{"formula": "zinc-blende ZnS", "xc": "r2SCAN+rVV10", "bulk modulus B0 [GPa]": 81, "experiment": "bulk modulus = 77.6 GPa (zincblende)"}